Simulation summary

[r2SCAN+rVV10] bare monoclinic HfO2(-111), Cl atom (in Cl4Nb; bonded to Nb, and to Hf of the surface; one of 3 alike) of reacted NbCl5 (split into Cl4Nb (on Hf and O) and Cl (on Hf)), coverage 0.76 per nm² (remark: other products may be lower): d(Cl–Nb) = 2.55 Å, d(Cl–Hf_surf) = 2.84 Å, height above the topmost non-hydrogen atom of the adsorbate-free surface = 1.5 Å
[r2SCAN+rVV10] uncovered (110) face of molybdenum, Cl atom (in Cl2Nb; bonded to Nb, and to Mo of the surface; one of 2 alike) of reacted NbCl5 (split into Cl2Nb (on Mo) and 3 × Cl (on Mo)), areal coverage of 0.89 per square nanometer (remark: other products may be lower): d(Cl–Nb) = 2.40 Å, d(Cl–Mo_surf) = 2.60 Å, height above the topmost non-hydrogen atom of the adsorbate-free surface = 2.7 Å